{"formula": "reactant complex of the gas-phase oxidative addition Cu(hfac) + SiH2Cl2 → CuH(SiHCl2)(hfac)", "case": "singlet; hfac: hexafluoroacetylacetonate", "xc": "PW6B95-D3(BJ)//ωB97X-D3(BJ)", "remark": "not checked against measurements", "ΔH_298 with respect to the isolated reactants [kJ mol⁻¹]": -70.0}
{"formula": "reactant complex of the gas-phase abstraction Rh(C2H4)2(acac) + O → Rh(CH3C(O)CHC(CH2)O)(C2H4)2 + OH", "case": "triplet; acac: acetylacetonate", "xc": "ωB97M-V//ωB97X-D3(BJ)", "remark": "not checked against measurements", "ΔH_298 with respect to the isolated reactants [kJ mol⁻¹]": -101.7}
{"formula": "prereaction complex for the ligand exchange IrCl(CO)3(g) + Al(C2H5)3(g) → Ir(C2H5)(CO)3(g) + Al(C2H5)2Cl(g)", "case": "multiplicity = 1", "xc": "PBE0-D3(BJ)//ωB97X-D3(BJ)", "remark": "not checked against measurements", "ΔH_298 with respect to the isolated reactants [kJ mol⁻¹]": -58.5}
{"formula": "intermediate in the gas-phase exchange of ligands between MoHF5 and BH3 to give MoH2F4 and BH2F", "case": "singlet state, off-pathway, with both old and new bonds present", "xc": "r²SCAN-D4//ωB97X-D3(BJ)", "remark": "not checked against measurements", "ΔH_298 with respect to the isolated reactants [kJ mol⁻¹]": -79.8}
{"formula": "intermediate of the gas-phase reaction Ru(C2H5)Cp(CO)2 + Si(OH)3(Si(OH)3) → Ru(Si(OH)3)(C2H5)(CO)2 + Si(OH)3(cyclo[CHCHCHCHCH])", "case": "singlet, whose only reacting bonds are the old Ru-C and the new Ru-Si; second reactant: a molecular model of an oxygen vacancy, which is an Si-Si bond; surface modeled: silica", "xc": "PBE0-D3(BJ)//ωB97X-D3(BJ)", "remark": "not checked against measurements", "ΔH_298 with respect to the isolated reactants [kJ mol⁻¹]": 103.9}
{"formula": "prereaction complex for the ligand exchange TiH2F2(g) + AlH3(g) → TiH3F(g) + AlH2F(g)", "case": "multiplicity = 1", "xc": "r²SCAN-D4//ωB97X-D3(BJ)", "remark": "not checked against measurements", "ΔH_298 with respect to the isolated reactants [kJ mol⁻¹]": -160.3}
{"formula": "prereaction complex for the ligand exchange NbH3Cl2(g) + BH3(g) → NbH4Cl(g) + BH2Cl(g)", "case": "multiplicity = 1", "xc": "PW6B95-D3(BJ)//ωB97X-D3(BJ)", "remark": "not checked against measurements", "ΔH_298 with respect to the isolated reactants [kJ mol⁻¹]": -183.7}
{"formula": "pre-reaction complex of the gas-phase reaction WF6 + Si(NH2)(OSiH3)3 → W(NH2)F5 + SiF(OSiH3)3", "case": "singlet; second reactant: a molecular model of an amino group on oxide; surface modeled: silicon oxynitride", "xc": "ωB97M-V//ωB97X-D3(BJ)", "remark": "not checked against measurements", "ΔH_298 with respect to the isolated reactants [kJ mol⁻¹]": -36.3}